{"compound": "K2YBiSe3S", "space_group": "Pm", "method": "DFT-r2SCAN", "CBM effective mass [mₑ]": 0.36}
{"compound": "CdSiF6", "space_group": "R-3", "method": "DFT-PBEsol", "CBM effective mass [mₑ]": 0.59}
{"compound": "In3NbO4", "space_group": "Imm2", "method": "DFT (LDA)", "CBM effective mass [mₑ]": 0.59}
{"compound": "SrIn2S4", "space_group": "I422", "method": "r2SCAN+D3(BJ)-ATM", "CBM effective mass [mₑ]": 0.30}